Compound; Method; Remark; Result
non-crystalline As₅₀Ge₁₅Se₃₅; r2SCAN+rVV10; a learned potential made the glass; "mass density (ρ) 4.523 g/cc; elastic modulus 22.5 GPa; average atomic coordination 2.79; bond length (mean) 2.447 Å; per-atom formation energy -0.0242 eV atom⁻¹"
amorphous W76Si24; r²SCAN; a learned potential made the glass; "mass density (ρ) 15.77 g/cc; average atomic coordination 12.4; bond length (mean) 2.813 Å; per-atom formation energy 0.189 eV atom⁻¹"
amorphous Al31Si25Ti25B19 oxide; r²SCAN; a learned potential made the glass; low-frequency dielectric constant 8.19
non-crystalline Ga₃₀As₂₅S₃₁Se₁₄; r2SCAN+rVV10; a learned potential made the glass; "mass density (ρ) 4.106 g/cc; elastic modulus 38.8 GPa; average atomic coordination 3.16; bond length (mean) 2.388 Å; per-atom formation energy -0.425 eV atom⁻¹"
non-crystalline 79Al₂O₃–21Nb₂O₅ (mol%); r2SCAN with HSE06's shift; a learned potential made the glass; "computed band gap energy by the Tauc method 4.39 eV; index of refraction at 633 nm 1.857"
non-crystalline Ge₂₃Si₇Se₇₀; HSE; a learned potential made the glass; computed energy gap excluding band tails 2.38 eV
non-crystalline Ga₁₇Ge₁₅Te₆₈; r2SCAN with HSE06's shift; a learned potential made the glass; index of refraction at 1550 nm 3.871
non-crystalline Al₀.₇₉Si₀.₁₃Hf₀.₀₈O₁.₀₅₁N₀.₃₆₉; r2SCAN with HSE06's shift; a learned potential made the glass; "computed band gap energy by the Tauc method 4.87 eV; index of refraction at 633 nm 1.830"